Simulation summary

According to DFT-r2SCAN, a (100) slab of CsCl-type LaAg [Pm-3m] (half a plane of Ag termination above La) has an outward relaxation of surface Ag atoms relative to the slab center of -0.13 Å.
At the DFT-r2SCAN level, a (012) slab of CoNi3 [Pmmm] (CoNi3 termination above CoNi3) shows an outward relaxation of surface Ni atoms relative to the slab center of -0.02 Å and an outward relaxation of surface Co atoms relative to the slab center of -0.06 Å.
At the DFT-r2SCAN level, the (210) surface of PdP2O6 [Pmna] (ending in half a plane of O over PO) shows an outward relaxation of surface O atoms relative to the slab center of -0.05 Å.
At the DFT-r2SCAN level, a (10-11) slab of BaSn3 [P63/mmc] (2 Sn termination above Ba) shows an outward relaxation of surface Sn atoms relative to the slab center of 0.03 Å.
According to DFT-r2SCAN, the (110) surface of SrAlO(BO3) [Pccn] (ending in O over O) has an outward relaxation of surface O atoms relative to the slab center of -0.64 Å.
At the DFT-r2SCAN level, a (101) slab of NiPd2 [I4/mmm] (half a plane of Ni termination above Pd) shows an outward relaxation of surface Ni atoms relative to the slab center of -0.25 Å.
According to DFT-r2SCAN, a (103) slab of Li2LaTa2O7 [I4/mmm] (half a plane of O termination above O and Li) has an outward relaxation of surface O atoms relative to the slab center of 0.08 Å.
According to r2SCAN+rVV10, a (011) slab of CsTmCdTe3 [Cmcm] (Cd termination above Te) has an outward relaxation of surface Cd atoms relative to the slab center of -0.29 Å.